First-principles data

[r2SCAN meta-GGA] rhombohedral copper chromium diselenide (CuCrSe2) (space group R3m, No. 160), (10-14) slab, half a layer of Cu termination above CrSe, from the bulk band edges: EA = 4.79 eV